Task: estimate the r2SCAN+rVV10 result for polar Pca2₁ Hf0.5Zr0.5O2 containing Y on 6.25% of cation sites together with compensating O-site vacancies on 1.56% of O sites ((111) film, equibiaxial strain -2%, one SQS realization, cell contents Hf15Zr15Y2O63).
Answer: mean Bader charge on Y atoms 2.23 e, mean Bader charge on Hf atoms 2.72 e, mean Bader charge on Zr atoms 2.68 e and mean Bader charge on O atoms -1.36 e